Computed values

- GaAl2As2Sb in Pm: DFT (r2SCAN) lowest optical phonon at the zone centre (negative if imaginary) 48.94 cm⁻¹
- Pb4SiGe3 in R3m: hybrid DFT (HSE06) volume 30 Å³/atom
- Rh2Ni3 in Immm, ε_biax = -1% in the (100) plane: hybrid DFT (HSE06) volume 12 Å³/atom
- La3Y3Bi3TeSe2 in Cm: PET-MAD-S 1.6 (machine-learned potential) shear modulus (Hill average) 30.84 GPa, Young's modulus (Hill average) 78.04 GPa, highest zone-centre vibration of the computed cell 152.0 cm⁻¹, energy of mixing from LaYBiTe and LaYBiSe in the R3m structure 5.505 meV/atom, Poisson's ratio (Hill average) 0.265, longitudinal speed of sound in a polycrystal 3.678 km/s
- InGa3P2Sb2 in R3m: PET-OMAD-S (machine-learned potential) formation energy -0.1 eV/atom
- CdAs2PbO6 in R3: SevenNet-l3i5 (machine-learned potential) volume 18 Å³/atom
- LiFeHf2O6 in R3: hybrid DFT (HSE06) calculated band gap 3.9 eV
- V2W in P-3m1: PBEsol+DMFT largest lasting moment of a d shell in the paramagnet 0.263 μB, largest instantaneous moment of a d shell 1.863 μB, mass enhancement of the quasiparticles 1.258
- Zr4Cu3In in P4/mmm: SevenNet-0 (machine-learned potential) shear modulus (Hill average) 27.01 GPa, Young's modulus (Hill average) 75.19 GPa, elastic constant C11 139.4 GPa, elastic constant C12 94.89 GPa, elastic constant C13 108.9 GPa, elastic constant C33 143.0 GPa
- CsRbGeBr4 in I4mm, ε_biax = -2% in the (110) plane: HSEsol calculated smallest direct gap 1.593 eV
- scheelite-type SrWO4: DFT (r2SCAN) mean electronic relative permittivity 3.344, long-wavelength refractive index (mean over directions) 1.829, birefringence (extraordinary less ordinary index) 0.009; vs observed: refractive index 1.8618 (at 589 nm, in the basal plane)
- TiNbMo in Imma: DFT (r2SCAN) volume 18 Å³/atom